| Formula | Space group | Case | Functional | Remark | Result |
|---|---|---|---|---|---|
| cobalt | No. 194 | interstitial phosphorus diffusion, ferromagnetic, bottleneck saddle for two-dimensional diffusion in the (001) plane, P surrounded by 6 Co, Co relaxed away from perfect-lattice positions | RPBE | - | Bader charge of P -0.25 e; Bader volume of P 11.6 Å³; magnetic moment of P 0.04 μB; change in total magnetic moment from the perfect crystal -2.9 μB |
| molybdenum | No. 229 | (100) cleavage through a layer of substitutional P on Mo sites, phosphorus sheet concentration 2.52/nm², equivalent to 1 in every 4 primitive planar cells, neutral supercell, split at an interlayer distance of 1.58 Å and then relaxed, P on the exposed face | DFT-r2SCAN | r2SCAN probably overstates the clean faces' magnetism | Bader charge of P -0.98 e; shortest P-Mo distance 2.543 Å; height of P above the outermost host atom -0.12 Å |
| zinc-blende indium(III) phosphide | No. 216 | phosphorus antisite on the indium site adjacent to a silicon dopant on an indium site, in the q = +1 charge state | DFT-r2SCAN | - | Bader charge of P (one atom 1.2 Å from the defect's centre) -1.03 e; Bader charge of P (one atom 2.3 Å from the defect's centre) 0.11 e; Bader charge of P (mean over 2 atoms 3.2 Å from the defect's centre, the lower in value of 2 sorts there) -1.00 e; Bader charge of P (mean over 2 atoms 3.2 Å from the defect's centre, the higher in value of 2 sorts there) -0.59 e; Bader charge of In (mean over 4 atoms 3.4 Å from the defect's centre) 0.82 e; Bader charge of P (one atom 4.3 Å from the defect's centre) -0.59 e |